DFT results

| Formula | Case | Functional | Remark | Shortest bond length Si-Co [Å] | Longest bond length Si-Co [Å] | Shortest bond length Si-Cl (to the adsorbate) [Å] | Longest bond length Si-Cl (to the adsorbate) [Å] | Bond length Si-Ta (to the adsorbate) [Å] |
|---|---|---|---|---|---|---|---|---|
| CoSi2(111) without adsorbates, its outer trilayer consisting of one Co plane between two Si planes | surface Si atom (bonded to 2 Co, and to 2 Cl and Ta of the adsorbate; 0.9 Å above the adsorbate-free surface's top heavy atom) beside reacted TaCl5 (split into Cl3Ta (on Co and Si), Cl (on Si) and Cl (on Co and Si)), adsorbed at a surface density of 0.91 × 10¹⁴ per cm² | r2SCAN+rVV10 | other products may be lower | 2.24 | 2.35 | 2.08 | 2.35 | 2.89 |